tetragonal zinc aluminum telluride (I-4) by r2SCAN → net spin moment 0.00 μB per atom
trigonal Bi3SnIF (P-3m1) by r2SCAN+rVV10 → net spin moment 0.00 μB per atom
orthorhombic lead tin iodide PbSnI4 (Pmc2_1) by rev-vdW-DF2 → net spin moment 0.00 μB per atom
monoclinic platinum dioxide (C2/m) by r2SCAN → net spin moment 0.00 μB per atom
rhombohedral calcium cadmium chloride CaCdCl4 (R-3m) by r2SCAN+rVV10 → net spin moment 0.00 μB per atom
CsRbO2 (C2/c) by r2SCAN → net spin moment 0.00 μB per atom
orthorhombic cesium copper sulfide CsCuS (Cmcm) by HSE06 → net spin moment 0.00 μB per atom
rhombohedral cadmium indium gallium sulfide CdInGaS4 (R3m) by r2SCAN+rVV10 → net spin moment 0.00 μB per atom
hexagonal bismuth tantalum sulfide BiTaS2 (P6_3/mmc) by r2SCAN → net spin moment 0.00 μB per atom
cubic ruthenium germanide RuGe (Pm-3m) by r2SCAN → net spin moment 0.00 μB per atom
monoclinic cesium zirconium selenide Cs3Zr4Se8 (Pm) by r2SCAN+rVV10 → net spin moment 0.00 μB per atom
cubic calcium mercury silicide Ca2HgSi (Fm-3m) by r2SCAN → net spin moment 0.00 μB per atom
triclinic europium chloride EuCl9 (P1) by r2SCAN+rVV10 (remark: the magnetic order is undecided) → net spin moment 0.60 μB per atom
NaInCl2 (R-3m) by r2SCAN+rVV10 → net spin moment 0.00 μB per atom
monoclinic antimony oxychloride (C2/m) by HSE06+D3 → net spin moment 0.00 μB per atom
cubic Sc-Nb-Tc compound ScNbTc4 (F-43m) by r2SCAN → net spin moment 0.00 μB per atom